4H-SiC, Ni dopant on a Si site (NiSi), 4H polytype, hexagonal silicon site, q = -2, 2 unpaired spins by r2SCAN → Ni–C interatomic distance (3 closest C neighbours) 2.00 Å, harmonic nickel–carbon stretch constant for the 3 closest carbon atoms 6.9 eV/Å², separation between nickel and its 4th closest neighboring carbon atom 2.01 Å, k_stretch(Ni–C) for the 4th nearest C 6.3 eV/Å²